Computed values

| crystal | space group | system | functional | result |
|---|---|---|---|---|
| MnNiF₄ | No. 15 | - | r²SCAN+U | ρ_calc 4.60 g/cm³; energy relative to the most stable decomposition products 81 meV per atom |
| K3NaCu2As2 | Pmm2 | - | DFT (r2SCAN) | formation energy -0.4 eV atom⁻¹ |
| TiNa₂N₂ | No. 122 | - | hybrid DFT (HSE06) | calculated band gap 3.2 eV |
| ZrTiN2Cl2 | Pmm2 | - | DFT-PBE | atomic volume 21 Å^3/atom |
| Ni₃Hf₃Sb₄ | No. 220 | compare: mixture | RPBE | V_RPBE 19.29 Å^3/atom; ΔE_f (RPBE) -0.525 eV atom⁻¹ |
| monoclinic ZrLi₂O₃ | - | - | r²SCAN+D4 | atomic volume 10 Å^3/atom |
| ZrRh | Pm-3m | - | DFT-PBE | G-modulus 24.1 GPa |
| double perovskite MoNiBa₂O₆ | - | - | DFT (r2SCAN) | calculated min. direct gap 2.31 eV |
| CsCl-type TlCa | - | - | DFT-PBE | ρ_calc 6.84 g/cm³; E_coh 2.40 eV atom⁻¹; density of states at the Fermi level 0.51 per eV per atom |
| LiZnFeV2O8 | P1 | - | r²SCAN+U | atomic volume 12 Å^3/atom |
| FeBa₃O₅ | No. 140 | - | DFT-PBE | atomic volume 18 Å^3/atom |
| MnNiLa₂O₆ | No. 14 | - | r²SCAN+U | atomic volume 12 Å^3/atom |
| Ta₄CeB₄ | No. 59 | - | DFT-PBE | formation energy -0.7 eV atom⁻¹ |
| KTaWN4 | I-4 | - | hybrid DFT (HSE06) | calculated min. direct gap 2.98 eV |
| Li2AuF5 | P-1 | - | DFT (r2SCAN) | magnetic moment per atom 0.0 Bohr magnetons per atom |
| Li3TaO4 | C2/m | - | DFT (r2SCAN) | ρ_calc 5.92 g/cm³; E_coh 5.66 eV atom⁻¹ |